DFT results

compound & theory & number of nuclear quantum memories per colour centre \\
\hline
negatively charged NV center in cubic SiC with Sn at both a side site and a back site, a strain of (+1.2%, +0.6%, 0%) and isotopic abundances of 5.82% ¹³C and 1% ²⁹Si & r²SCAN hyperfine tensors & 0.854 \\